## α-SnO (#129), complex of a fluorine atom occupying an oxygen lattice site and the hydrogen interstitial (F(O)–H(i)), in the 0 charge state, C2 site symmetry (approximately C2v)
RPBE at r2SCAN's lattice results
average distance between the defect H atom and 2 neighboring Sn atoms: 1.939 Å
average distance between the defect F atom and 2 neighboring Sn atoms: 2.176 Å